DFT results

- 4H-gold: PBEsol+SOC phonon energy below which half of the resistivity at 77 K lies 8.6 meV
- Ga2ZnSeS3 in P1: r²SCAN largest shear thickness coupling k2 0.5 %, largest clamped film e31f 0.13 C/m², largest harvesting figure 0.22 GPa
- nickel pyrovanadate in C2/m: r2SCAN+U isochoric specific heat at 298 K 0.619 J/(g K)
- SrH4P2O6 in P-1: r2SCAN+rVV10 rms displacement along one axis at 0 K (Sr) 0.042 Å, rms displacement along one axis at 0 K (H) 0.133 Å, rms displacement along one axis at 0 K (P) 0.049 Å, rms displacement along one axis at 0 K (O) 0.068 Å
- Y2SrF8 in C2/m, mobile electrons: r2SCAN+SOC Seebeck coefficient at 300 K (doping 1e+18 per cm³) -502 μV/K, Seebeck coefficient at 300 K (doping 1e+19 per cm³) -306 μV/K, Seebeck coefficient at 300 K (doping 1e+20 per cm³) -132 μV/K, Seebeck coefficient at 300 K (doping 1e+21 per cm³) -37 μV/K
- Hf3Pd4As4 in Pm: r2SCAN+SOC (remark: The undoped crystal's own electrons and holes change the coefficient by 10 μV/K or more up to 10²⁰ per cm³ at 300 K, up to 10²⁰ at 600 K and up to 10²¹ at 900 K, and the second set's often at heavier doping and lower temperature too. Those values, of which some even have their sign reversed, hang on the overlap, and on giving electrons and holes the same relaxation time. r2SCAN can close a real gap. HSE06 gives these bands no gap) undoped conductivity over relaxation time (third, 300 K) 8.0 ×10¹⁸ per Ω m s, undoped conductivity over relaxation time (third, 600 K) 9.7 ×10¹⁸ per Ω m s, undoped conductivity over relaxation time (third, 900 K) 11 ×10¹⁸ per Ω m s
- Pd2LaF11 in I4/mcm: r²SCAN (remark: has imaginary modes) electronic permittivity 3.15, refractive index 1.77, birefringence 0.093, reflectance below the gap 0.078, electronic polarisability 20.6 Å³ per formula unit, highest polar longitudinal frequency 690 cm-1
- TbSeO3Cl in Pnma, at 300 K: r²SCAN median free path (heat carriers) 19 nm, median speed (heat carriers) 2.2 km/s, median lifetime (heat carriers) 6.8 ps
- ordered CuIn0.5Ga0.5Se2 in I-4, at 300 K: r²SCAN lattice thermal conductivity (a) 6.3 W/(m K), lattice thermal conductivity (b) 6.3 W/(m K), lattice thermal conductivity (c) 6.5 W/(m K)
- MnCaF6 in R-3: HSE06 electronic permittivity 2.29, refractive index 1.51, birefringence 0.014, reflectance below the gap 0.042, electronic polarisability 7.97 Å³ per formula unit
- Mg7SiN6 in Ibam, free holes: r2SCAN+SOC Seebeck coefficient at 300 K (doping 1e+18 per cm³) 526 μV/K, Seebeck coefficient at 300 K (doping 1e+19 per cm³) 330 μV/K, Seebeck coefficient at 300 K (doping 1e+20 per cm³) 153 μV/K, Seebeck coefficient at 300 K (doping 1e+21 per cm³) 71 μV/K
- Na2MgCl4 in Pbam: r²SCAN highest polar longitudinal frequency 358 cm-1
- tetragonal yttrium pyrogermanate: r²SCAN mean linear thermal expansion (1000 K) 5.7 ppm/K, mean linear thermal expansion (1300 K) 5.8 ppm/K
- ordered AgIn0.5Ga0.5Te2 in I-4: r2SCAN+rVV10 rms displacement along one axis at 298 K (Ag) 0.178 Å, rms displacement along one axis at 298 K (In) 0.133 Å, rms displacement along one axis at 298 K (Ga) 0.126 Å, rms displacement along one axis at 298 K (Te) 0.131 Å
- rubidium monofluorophosphate in Pnma: r²SCAN rms displacement at 298 K (Rb, a) 0.141 Å, rms displacement at 298 K (Rb, b) 0.157 Å, rms displacement at 298 K (Rb, c) 0.141 Å, rms displacement at 298 K (P, a) 0.113 Å, rms displacement at 298 K (P, b) 0.122 Å, rms displacement at 298 K (P, c) 0.113 Å
- Cr4GeTe8 in F-43m: r2SCAN+rVV10 mean on site force constant (Cr) 129 N/m, mean on site force constant (Ge) 120 N/m, mean on site force constant (Te) 99 N/m
- HfCa2O4 in Pbca, at 300 K: r²SCAN frequency below which heat is carried (50%) 66 cm-1, frequency below which heat is carried (90%) 210 cm-1
- Ag2VO6As in P-1: r²SCAN static dielectric constant 16.7
- PtZr6Sb2 in P-62m: PBEsol+SOC electron phonon coupling lambda 0.37, three lowest branches share of lambda 28 %, superconducting temperature 0.15 K, superconducting temperature anisotropic 0.18 K, superconducting temperature by McMillan's formula 0.17 K, superconducting temperature by Allen and Dynes formula 0.18 K
- Sc3TaO7 in C2221, holes: r2SCAN+SOC highest power factor over relaxation time (300 K) 12 ×10¹⁰ W/(m K² s), highest power factor over relaxation time (600 K) 19 ×10¹⁰ W/(m K² s), highest power factor over relaxation time (900 K) 22 ×10¹⁰ W/(m K² s)
- ordered Hf0.875Zr0.125O2 in P1: r²SCAN Frohlich mass (hole) 2.3 m_e, Frohlich mass (electron) 2.7 m_e
- nickel aluminate in P4122, at 300 K: r2SCAN+U lattice thermal conductivity within one 100 nm grain (a) 12 W/(m K), lattice thermal conductivity within one 100 nm grain (b) 12 W/(m K), lattice thermal conductivity within one 100 nm grain (c) 13 W/(m K)
- La2AgAlS5 in Cmc21: r²SCAN largest Pockels coefficient 1.56 pm/V, largest n3r 28.5 pm/V, largest n3r over the permittivity along the field 1.50 pm/V
- CaNaP3O9 in P-1: r²SCAN highest polar longitudinal frequency 1332 cm-1